Calculated properties

* monoclinic HfO2 [P21/c], Co on Hf's site, charge -1, spin 2, about C1 symmetry, nucleus: O with 1 Co at 2.02 Å and 2 Hf at 2.02 to 2.03 Å, 2.02 Å from the atom with the most spin: DFT-HSE06 site-projected net spin of p character (PAW sphere) 0.127 electrons